First-principles data

Mg3SSe2 (space group Immm), at 10 GPa
functional: PET-MAD-S 1.6 (machine-learned potential)
Tr(κL)/3 at 300 K: 16.40 W m-1 K-1
mean κ_lat of the monoisotopic crystal at T = 300 K: 17.08 W m-1 K-1

Sc2InN3 (scandium indium nitride) (space group I4/mmm), under 5 GPa
functional: PET-OMat-S+D3(BJ) (machine-learned potential)
Tr(κL)/3 at 300 K: 19.98 W m-1 K-1
κ_lat ⊥ c at 300 K: 23.18 W m-1 K-1
mean κ_lat of the monoisotopic crystal at T = 300 K: 20.01 W m-1 K-1

ordered Mg0.5Zn0.5O (space group P-4m2), under 4.5 GPa
functional: r2SCAN
Tr(κL)/3 at 300 K: 48.42 W m-1 K-1
κ_lat ⊥ c at 300 K: 52.70 W m-1 K-1
phonon thermal conductivity along the c-axis at 300 K: 39.86 W m-1 K-1
mean κ_lat of the monoisotopic crystal at T = 300 K: 53.42 W m-1 K-1

Sr2CdO3 (strontium cadmium oxide) (space group P-3m1)
functional: PET-MAD-S 1.6 (machine-learned potential)
Tr(κL)/3 at 300 K: 4.327 W m-1 K-1
κ_lat ⊥ c at 300 K: 4.657 W m-1 K-1
phonon thermal conductivity along the c-axis at 300 K: 3.667 W m-1 K-1
mean κ_lat of the monoisotopic crystal at T = 300 K: 4.351 W m-1 K-1